First-principles data

DFT (PBEsol) gives neutral Liᵢ in Ga₅Al₃As₈ [P1, #1] (32-atom cell, from the pure elements) a defect formation enthalpy ΔHf of 0.1 eV.
DFT (r2SCAN) gives neutral Fᵢ in beryllium hydride (BeH₂) [I4̄2d, #122] (48-atom cell, from the pure elements) a defect formation enthalpy ΔHf of -2.1 eV.
DFT-LDA predicts that a neutral Ga vacancy (site 2 of 2) in In5Ga2As7 [R3m] (42-atom cell, from the pure elements) (remark: doubtful: it includes the strain energy of another functional's geometry) has a defect formation enthalpy ΔHf of 3.4 eV.
DFT (r2SCAN) predicts that neutral Va_Sb in Ga₃As₂Sb [P4̄m2, #115] (24-atom cell, from the pure elements) has a defect formation enthalpy ΔHf of 2.9 eV.
r2SCAN+SOC gives neutral Hᵢ in Hf₃ZrRu₄ [Pmmm, #47] (32-atom cell, from the pure elements) (remark: doubtful: it includes the strain energy of another functional's geometry) a defect formation enthalpy ΔHf of 0.3 eV.
DFT (PBEsol) predicts that a neutral S vacancy in Zr2PdS4 [I41/amd] (28-atom cell, from the pure elements) has a defect formation enthalpy ΔHf of 3.6 eV.
DFT (r2SCAN) gives neutral Au_Ge (site 1 of 3) in Ca₂AuCu₃Ge₄ [P4̄m2, #115] (30-atom cell, from the pure elements) a defect formation enthalpy ΔHf of -0.1 eV.
hybrid DFT (HSE06) predicts that a neutral Ru-on-Pt antisite in RuCo2PtAl4 [R-3m] (32-atom cell, from the pure elements) (remark: doubtful: it includes the strain energy of another functional's geometry) has a defect formation enthalpy ΔHf of -0.4 eV.
hybrid DFT (HSE06) predicts that a neutral Y vacancy (12-fold site) in Y4O [Pm-3m] (35-atom cell, Y-rich) (remark: doubtful: it includes the strain energy of another functional's geometry) has a defect formation enthalpy ΔHf of 0.9 eV.
DFT (r2SCAN) gives neutral Va_Cu (site 3 of 4) in Pt₂NiCu₅ [Pmmm, #47] (32-atom cell, from the pure elements) a defect formation enthalpy ΔHf of 1.3 eV.
DFT (PBEsol) gives neutral Va_In in CaMgIn [I4/mmm, #139] (30-atom cell, from the pure elements) a defect formation enthalpy ΔHf of 1.1 eV.
DFT (r2SCAN) gives neutral Va_Sn in Si₃Ge₂Sn [I4̄m2, #119] (30-atom cell, from the pure elements) a defect formation enthalpy ΔHf of 1.5 eV.
DFT (r2SCAN) predicts that neutral Va_Si (site 4 of 5) in Sn₃Ge₄Si₅ [Pm, #6] (24-atom cell, from the pure elements) has a defect formation enthalpy ΔHf of 1.9 eV.
PET-OMat-S (machine-learned potential) gives neutral Va_As (site 8 of 8) in In₃GaAl₄As₈ [Pm, #6] (32-atom cell, from the pure elements) a defect formation enthalpy ΔHf of 2.5 eV.
hybrid DFT (HSE06) gives neutral Va_N (site 2 of 3) in ZrTi₇N₈ [Cmmm, #65] (32-atom cell, from the pure elements) (remark: doubtful: it includes the strain energy of another functional's geometry) a defect formation enthalpy ΔHf of 2.7 eV.
r2SCAN+SOC gives a neutral Mo vacancy (site 3 of 5) in Mo12PtSi3 [Pmmm] (32-atom cell, from the pure elements) (remark: doubtful: it includes the strain energy of another functional's geometry) a defect formation enthalpy ΔHf of 2.8 eV.
rMS-RPBEl predicts that neutral Va_Pt in La₂PtAl₃ [R3̄m, #166] (24-atom cell, from the pure elements) (remark: doubtful: it includes the strain energy of another functional's geometry) has a defect formation enthalpy ΔHf of 3.1 eV.
hybrid DFT (HSE06) predicts that neutral Va_Pd (site 4 of 5) in WMnPd₁₄ [P4/mmm, #123] (32-atom cell, from the pure elements) (remark: doubtful: it includes the strain energy of another functional's geometry) has a defect formation enthalpy ΔHf of 1.4 eV.
DFT (r2SCAN) gives neutral Va_N (site 3 of 8) in Zn₃Al₂Sn₃N₈ [Pm, #6] (32-atom cell, from the pure elements) a defect formation enthalpy ΔHf of 2.6 eV.
PET-OMat-S (machine-learned potential) predicts that neutral Va_Mo in HfMoFe₄ [F4̄3m, #216] (24-atom cell, from the pure elements) has a defect formation enthalpy ΔHf of 1.8 eV.
MACE-MPA-0 (machine-learned potential) predicts that neutral Va_Hf in Hf₂RuSi₂ [P4/mbm, #127] (30-atom cell, from the pure elements) has a defect formation enthalpy ΔHf of 3.1 eV.
SevenNet-0 (machine-learned potential) predicts that neutral Znᵢ in Ca₂Zn₃Ga₄Al [P4̄m2, #115] (30-atom cell, from the pure elements) has a defect formation enthalpy ΔHf of 1.3 eV.
hybrid DFT (HSE06) predicts that neutral Va_Cd in ZrCd₃ [Pm3̄m, #221] (32-atom cell, Cd-rich) (remark: doubtful: it includes the strain energy of another functional's geometry) has a defect formation enthalpy ΔHf of 1.8 eV.
MACE-MPA-0 (machine-learned potential) predicts that neutral Se_S (site 7 of 7) in Cd₅Zn₃S₇Se [P3m1, #156] (48-atom cell, from the pure elements) has a defect formation enthalpy ΔHf of 0.0 eV.